DFT results

[transition-state theory on RPBE with r²SCAN+rVV10's prefactor] single H atom adsorbed on Zn(0001) (remark: the same calculation in r2SCAN+rVV10 missed its lab check on barriers; only a scale, as the barrier is under 3 kT): rate per path of hopping in the easiest direction (400 °C) = 8.6e+11 s⁻¹
[r²SCAN + transition-state theory with a kT/h prefactor] V_O near the interface of m-HfO2 (001) over amorphous SiO2, 2.2 Å into the amorphous SiO2 from interface 1, total charge 0, reaction: among the atoms of Si-Si + NH3, a step that breaks Si-Si and N-H and forms Hf-O, Hf-N, Hf-O, Si-O and Si-H (remark: one path at one site in one model; a more direct path may be much lower; not checked against measurements): log10 of the zero-point-corrected forward rate per second (at 125 °C) = 5.2, log10 of the zero-point-corrected forward rate per second (at 400 °C) = 8.6, log10 of the zero-point-corrected reverse rate per second (at 125 °C) = -24.5, log10 of the zero-point-corrected reverse rate per second (at 400 °C) = -9.0
[optB88-vdW//rev-vdW-DF2] dissociation of adsorbed MoO2I2 into adsorbed MoO2I and I on C-precovered Mo(110) (8.9 C atoms per nm²), 1.12 nm² cell (remark: this method puts whole depositions too far uphill; the surface itself rearranges; the layer rearranges into a higher form than its reference, and a lower one may exist; it may split as it lands; the layer has a lower arrangement that the search missed; may include a further rebuilding of the surface): reaction energy (each species adsorbed separately) = -0.22 eV
[RPBE//rev-vdW-DF2] the reaction 5 ZrSi2(s) + Zr(N(CH3)2)4(g) → 2 ZrSi(s) + 8 SiC(s) + 4 ZrN(s) + 12 H2(g) (remark: this method missed its lab check, putting depositions too far uphill): electronic reaction energy = -3.50 eV, reaction free energy with each gas at 1 bar (200 °C) = -11.25 eV, reaction free energy with each gas at 1 bar (300 °C) = -12.32 eV, reaction free energy with each gas at 1 bar (400 °C) = -13.42 eV
[rev-vdW-DF2] Al(hfac)Cl2 adsorbed on Al/Cu-terminated η2-CuAl(001) (axes b < c < a), hfac: hexafluoroacetylacetonate: zero-point energy change on adsorption = -0.05 eV, net Bader charge on the adsorbate = -2.14 e, work function change on adsorption (one adsorbate per 1.48 nm²) = 0.97 eV, highest harmonic wavenumber of the adsorbate = 3106 cm-1
[DFT (r2SCAN)] cubic Y2O3 in Ia-3, Sb on Y's site, on the Y site with 6 O neighbours at a mean 2.28 Å, net spin 0 μB at charge 0 and 1 μB at charge -1, in a metastable form at charge 0 (remark: one charge is never the lowest (negative U); one vibration describes it poorly; such values missed their lab check): Huang Rhys factor (charge 0, from the geometry of charge -1) = 68, effective phonon energy (charge 0, along the 0/-1 configuration coordinate) = 23 meV, effective phonon energy (charge -1, along the 0/-1 configuration coordinate) = 20 meV
[r²SCAN+rVV10//rev-vdW-DF2] SiH3N(C(CH3)(NCH(CH3)2))(CH(CH3)2) in the adsorbed state on (111)-oriented copper (remark: the same calculation in rev-vdW-DF2 missed its lab check on binding energies; a lower, chelated state may have been missed): harmonic free energy of adsorption at 10 Pa (200 °C) = -0.06 eV, harmonic free energy of adsorption at 10 Pa (300 °C) = 0.25 eV, harmonic free energy of adsorption at 10 Pa (400 °C) = 0.56 eV
[ωB97M-V/SMD//B3LYP-D4] the aqueous cleavage of the Si-C bond of Si(OH)3-CH3 (a cluster model of a low-k organosilicate) by acid hydrolysis with H3O⁺, 2 further explicit waters, etchant at 1 mol/L, dissociative path (remark: this method missed its lab check; the change with temperature is unreliable; probably too high, as the hydronium must stay beside the bond): Gibbs energy barrier at 80 °C (largest rise from the reactants or any minimum reached first) = 173.2 kJ/mol, log10 of the Eyring rate per bond in s⁻¹ (80 °C, 1 mol/L of etchant) = -12.8, Gibbs energy barrier at 160 °C (largest rise from the reactants or any minimum reached first) = 186.4 kJ/mol, log10 of the Eyring rate per bond in s⁻¹ (160 °C, 1 mol/L of etchant) = -9.5
[hybrid DFT (HSE06)] O-vacancy–H complex near the interface of HfO2 on SiO2 on Si(001) (model 2), 1.0 Å into the amorphous SiO2 from interface 1, the upper (001) face of Si against SiO2 (remark: one site in one model; not checked against measurements): passivation reaction energy (negative if exothermic) exchanging atoms with H2 molecules (Fermi level at mid-gap of Si) = 0.11 eV
[ωB97M-V/C-PCM//B3LYP-D4] reaction Ge(GeH3)(OH)2-GeH3 + H2O (Ge-Ge cleavage, aqueous, Ge cluster model), 2 further explicit waters, in pure water, direct path with no adduct (remark: this method missed its lab check; the change with temperature is unreliable; ωB97M-V's barriers for Ge and SiGe are far above those from measured etch rates): log10 of the Eyring rate per bond in s⁻¹ (80 °C, in pure water) = -10.8, log10 of the Eyring rate per bond in s⁻¹ (160 °C, in pure water) = -8.1
[hybrid DFT (HSE06)] bixbyite In2O3 in #206, fluorine interstitial complexed with gallium at the indium position, charge 0, spin 1/2, on the In site with 6 O at a mean 2.18 Å, about C1 symmetry, nucleus: In with 6 O at 2.13 to 2.24 Å, 4.47 Å from the atom with the most spin (remark: the isotropic part lacks core polarization): isotropic ¹¹⁵In hyperfine coupling a = -25.3 MHz, axial ¹¹⁵In hyperfine coupling b (A∥ = a + 2b) = 2.39 MHz
[DFT (r2SCAN)] non-crystalline Ga-Zn oxide of metal composition Ga:Zn = 1:5, Zn atom (bonded to 4 O; 2.57 Å from the defect) (the higher in shift of 2 such) at interstitial H (charge +1; as a hydroxyl; nearest metals Zn at 2.3 Å, Zn at 2.3 Å, Zn at 2.5 Å, Zn at 2.6 Å and Zn at 2.6 Å) (remark: not checked against measurements; a learned potential made the glass; without the cell's charged background, about 0.2 eV higher per unit of positive charge; with the core hole its sign may differ): initial-state Zn 1s binding-energy shift (relative to its element's mean in the defect-free film) = 0.37 eV, initial-state Zn 1s binding-energy shift (relative to the same atom without the defect) = 0.09 eV